First-principles data

1. Ba5GaAt5 in C2/m: r2SCAN+rVV10 ⟨V_Bader⟩(Ba) 32.7 Å^3, ⟨V_Bader⟩(Ga) 60.2 Å^3, ⟨V_Bader⟩(At) 62.5 Å^3
2. YScGe2O7 in C2: r²SCAN energy offset between the first and second valence bands 0.10 eV